Computed values

r²SCAN with HSE06 band edges predicts that the F_{i} defect in luzonite-type AlGa3As4 (atomically ordered alloy, growth limit most favourable to defect formation, fluorine chemical potential of -4.75 eV measured from the element) (remark: a lower state may be missing; not checked against measurements) has a formation energy E_f of the defect with charge +1 for a Fermi level at the top of the valence band of 2.47 eV, a formation energy E_f of the defect with charge -1 for a Fermi level at the top of the valence band of 2.80 eV and an E_form (E_F at midgap) of 1.96 eV. hybrid DFT (HSE06) gives Sn on Se's site in Ge4Se3S [P-1] (an ordered alloy, on the 2i site with 3 Ge neighbours at a mean 2.57 Å, with the pure elements as reservoirs) (remark: a lower state may be missing; not checked against measurements) a formation energy E_f of the defect with charge -1 for a Fermi level at the top of the valence band of 3.05 eV and a formation energy E_f of the defect with charge -2 for a Fermi level at the top of the valence band of 3.99 eV.